Computed values

| formula | space group | case | functional | remark | magnetic moment per atom [μB/atom] | measured |
|---|---|---|---|---|---|---|
| Hf2TiIrO8 | C2/m | -4.5% biaxial strain in the (001) plane, other dimensions held | DFT (PBEsol) | - | 0.07 | - |
| YTiH$_6$ | Fm$\bar{3}$m | - | DFT-LDA | - | 0.12 | - |
| MnAl$_3$ | P4$_2$/mnm | +0.8% isotropic strain within the (001) plane | MN15-L | - | 0.47 | - |
| CoCu$_5$ | C2/m | in the unit cell of CoNi$_5$ | DFT-LDA | - | 0.14 | - |
| NiCo$_6$Ge | P$\bar{6}$m2 | +0.75% isotropic strain within the (0001) plane | HSE06 hybrid DFT | - | 1.52 | - |
| Mg2Sc3MnS8 | R-3m | - | DFT (PBEsol) | - | 0.29 | - |
| B20 MnSi | - | at 5 gigapascals | DFT (PBEsol) | - | 0.43 | MnSi (B20, P213) at ambient pressure: saturation moment per atom = 0.2 μB (spontaneous moment per Mn; helimagnetic in zero field) |
| Sr2CuNiO3Se | P4/nmm | - | HSE06 hybrid DFT | - | 0.16 | - |
| Mn$_2$AlB$_2$ MAB phase | Cmmm | - | DFT-LDA | - | 0.11 | - |
| CaMn$_2$Sb$_2$ | P$\bar{3}$m1 | - | WC | not the ground state | 1.18 | - |
| CrSiO3 | Pmma, orthorhombic | FM configuration | PBEsol+SOC | - | 0.80 | - |
| Ba$_3$Mn$_2$FeO$_9$ | P3m1 | -0.75% isotropic strain within the (0001) plane | BEEF-vdW | - | 0.27 | - |
| L12-ordered Fe$_3$Pt | - | - | DFT (PBEsol) | - | 2.09 | saturation moment per atom = 2.2 μB (Cu3Au (L1_2) type, ordered, extrapolated to 0 K, magnetization) |
| NdPt2Si2 | I4/mmm | - | DFT-LDA | - | 0.68 | - |
| PtCo$_4$Ni$_3$ | Pmm2 | -2% isotropic strain within the (010) plane | r2SCAN meta-GGA | - | 1.23 | - |
| HfZrV$_2$Se$_8$ | P2/m | - | v2-sregTM | - | 0.18 | - |